Formula & Case & Method & Remark & ¹⁷O QCC (C_Q) [MHz] \\
\hline
amorphous InGaZnO$_4$ & O atom (bonded to 2 In and 1 Ga; 1.80 Å from the defect) at interstitial H (charge +1; as a hydroxyl; nearest metals In at 2.5 Å, In at 2.7 Å, In at 2.7 Å, Ga at 2.7 Å and Ga at 2.8 Å) & HSE06 on r²SCAN geometries & such values missed their lab check; a learned potential made the glass & 3.25 \\